First-principles data

formula, system, functional, remark, result
reaction Ru(Me-amd)2(CO)2* → Ru(Me-amd)2(CO)* + CO* on Ru(10-15) precovered with 11.8 H per nm², "1.69 nm² cell, Me-amd: N,N'-dimethylacetamidinate", optB88-vdW//rev-vdW-DF2, the same calculation in rev-vdW-DF2 missed its lab check on clean surfaces' barriers; any barrier to entering the layer is left out; DFT didn't follow the whole path, energy of the transition state relative to the gas-phase reactant -3.42 eV
surface reaction (CH₃)₃CNH₂_ads → CH₃C(CH₂)(CH₃)NH₂_ads + H_ads on Rh(111) with 7.9 × 10¹⁴ cm⁻² of preadsorbed CO, 1.01 nm² cell, rev-vdW-DF2, this method missed its lab check on clean surfaces' barriers; any barrier to entering the layer is left out, energy of the transition state relative to the gas-phase reactant -1.06 eV
the reaction MoO2I2* → MoO2I* + I* on Mo(321) precovered with 10.8 O per nm², 1.11 nm² cell, optB88-vdW//rev-vdW-DF2, "the same calculation in rev-vdW-DF2 missed its lab check on clean surfaces' barriers; the layer rearranges into a higher form than its reference, and a lower one may exist", "energy of the transition state relative to the gas-phase reactant -3.11 eV; energy of the transition state less that on the clean surface, both relative to the gas 3.59 eV"
surface reaction CH₃OH_ads → CH₂OH_ads + H_ads on Ir(111) with 2.9 × 10¹⁴ cm⁻² of preadsorbed PF₃, 1.03 nm² cell, RPBE//rev-vdW-DF2, any barrier to entering the layer is left out, energy of the transition state relative to the gas-phase reactant 0.79 eV
the reaction SiH2I2* → SiHI2* + H* on Ni/Si-terminated NiSi(111) precovered with 1.3 iPr-amd per nm², "1.54 nm² cell, iPr-amd: N,N'-diisopropylacetamidinate", RPBE//rev-vdW-DF2, any barrier to entering the layer is left out, energy of the transition state relative to the gas-phase reactant 1.37 eV
dissociation of adsorbed SiH₄ into SiH₃* and H* on Si-terminated MoSi₂(112) (tetragonal phase) bearing 9.7 CO per nm², 1.24 nm² cell, RPBE//rev-vdW-DF2, the layer has a lower arrangement that the search missed; the surface itself rearranges; may include a further rebuilding of the surface; the top lies below the separated reactants or products, energy of the transition state relative to the gas-phase reactant 1.69 eV
reaction Co(iPr-dad)2* → Co(iPr-dad)* + iPr-dad* on Co/Si-terminated CoSi(100) precovered with 3.8 I per nm², "1.56 nm² cell, iPr-dad: 1,4-diisopropyl-1,4-diazabutadiene", r2SCAN+rVV10//rev-vdW-DF2, "the same calculation in rev-vdW-DF2 missed its lab check on clean surfaces' barriers; the barrier may be too high, as the path starts above the reactants' lowest state; the search may have missed a lower arrangement of the layer; a lower path may have been missed; any barrier to entering the layer is left out; DFT didn't follow the whole path; the slab's lower magnetic state isn't used", energy of the transition state relative to the gas-phase reactant -0.80 eV
dissociation of adsorbed CH₃CH₂CH₃ into CH₃CHCH₃* and H* on Al-terminated Ni₂Al₃(101̄1), -, RPBE//rev-vdW-DF2, -, energy of the transition state relative to the gas-phase reactant 1.38 eV
the reaction Ru(CO)5* → Ru(CO)4* + CO* on Al-terminated RuAl(100) precovered with 16.1 H per nm², 1.61 nm² cell, r2SCAN+rVV10//rev-vdW-DF2, the same calculation in rev-vdW-DF2 missed its lab check on clean surfaces' barriers; any barrier to entering the layer is left out, energy of the transition state relative to the gas-phase reactant -1.97 eV
elementary step MoOCl₄* → MoOCl₃* + Cl* on the Si termination of Mo₃Si(110) at 17.7 nm⁻² Mo precoverage, 1.35 nm² cell, RPBE//rev-vdW-DF2, -, "energy of the transition state relative to the gas-phase reactant -5.62 eV; energy of the transition state less that on the clean surface, both relative to the gas -4.00 eV"
Co(CH₂CHCH₂)(CO)₃* scission to Co(CH₂CHCH)(CO)₃* + H* on Si-terminated CoSi₂ (111) precovered by 8.1 H nm⁻², 1.49 nm² cell, optB88-vdW//rev-vdW-DF2, "the same calculation in rev-vdW-DF2 missed its lab check on clean surfaces' barriers; the layer has a lower arrangement that the search missed; the barrier may be far too high, as the path may not begin at the reactant's lowest pose; any barrier to entering the layer is left out", energy of the transition state relative to the gas-phase reactant -0.39 eV
reaction Si2H6* → SiH3SiH2* + H* on Si-terminated PtSi(011) (axes b < a < c) precovered with 3.8 CH3 per nm², 1.58 nm² cell, optB88-vdW//rev-vdW-DF2, the same calculation in rev-vdW-DF2 missed its lab check on clean surfaces' barriers; any barrier to entering the layer is left out, energy of the transition state relative to the gas-phase reactant -0.19 eV